Simulation summary

1. Ba2CuTaTe5 (Pm): DFT (r2SCAN) mean atomic volume 34.2 Å³/atom
2. β-BeO: hybrid DFT (HSE06) theoretical energy band gap 9.14 eV [experiment: BeO (P63mc): band gap 10.5 eV (300 K, average over anisotropy)]
3. Rh3F4 (No. 2): DFT (r2SCAN) ΔEf -1.28 eV per atom
4. Cr2IrSe5 (No. 11): r2SCAN+rVV10 ΔEf -0.63 eV per atom
5. GaSnSe2 (P3m1): hybrid DFT (HSE06) theoretical energy band gap 0.75 eV
6. Ti8O13 (No. 148): r2SCAN+U magnetization M 0.00 Bohr magnetons per atom
7. Mg3NbO4 (No. 217): DFT (r2SCAN) ΔEf -2.64 eV per atom
8. SrMg2Ge (No. 194): DFT (r2SCAN) theoretical density 3.29 g/cm3, energy relative to competing phases 249 meV per atom, cohesion energy 2.51 eV per atom, N(EF) 0.18 per eV per atom
9. Tb2Tc2O7 (Fd-3m): DFT (r2SCAN) ΔEf -2.77 eV per atom
10. Ca3LaCo4N4 (No. 111), (113) face: DFT (r2SCAN) surface energy per unit area 1.42 J/m2
11. CrTi2N4 (No. 227), (100) face, different surface termination: DFT (r2SCAN) workfunction 5.36 eV
12. Y2PtSe5 (No. 11): r2SCAN+rVV10 mean atomic volume 22.8 Å³/atom
13. CaFeIn3O4 (R-3m): DFT (r2SCAN) mean atomic volume 17.3 Å³/atom
14. GaTiN (No. 156): DFT (r2SCAN) ΔEf -0.77 eV per atom
15. BiInSe2 (No. 166): r2SCAN+rVV10 ΔEf -0.43 eV per atom
16. Hf2Si (No. 140): DFT (r2SCAN) ΔEf -0.79 eV per atom [experiment: formation enthalpy -190 kJ/mol (298 K)]
17. CoIrO3 (No. 2): r2SCAN+U ΔEf -1.00 eV per atom
18. NiAu3 (No. 129): DFT (r2SCAN) mean atomic volume 15.8 Å³/atom
19. BaHf5Sn3 (No. 71): DFT (r2SCAN) magnetization M 0.00 Bohr magnetons per atom
20. NiCoTe3 (No. 148): r2SCAN+rVV10 ΔEf -0.18 eV per atom
21. Ca2SnS4 (No. 65): DFT (r2SCAN) ε_elec from r2SCAN 4.93
22. rutile FeO2, double counting: fixed, bands: pbesol, kelvin: 600: PBEsol+DMFT at 600 K with a fixed double counting magnetic-ion character at the poorer band edge in DMFT, set to 0 if gapless or if a wide band determines the gap 0.00 %, average long-lived magnetic moment of the Fe atoms from DMFT 2.85 μ_B
23. Cu2RuO5 (No. 2): DFT (r2SCAN) theoretical density 6.13 g/cm3, energy relative to competing phases 68 meV per atom, cohesion energy 4.32 eV per atom
24. Ca3LaFe4Si4 (P4mm): DFT (r2SCAN) ΔEf -0.39 eV per atom